{"compound": "triclinic NbTa4Ti2", "space_group": "P-1, No. 2", "method": "HSE06 hybrid DFT", "density of states within about 0.2 eV of the Fermi level [states/eV per atom]": 1.010}
{"compound": "rhombohedral C6Ca", "system": "(10-10)-oriented surface, 6.2 Å thick film", "method": "v2-sregTM", "remark": "doubtful", "density of states within about 0.2 eV of the Fermi level [states/eV per atom]": 0.253}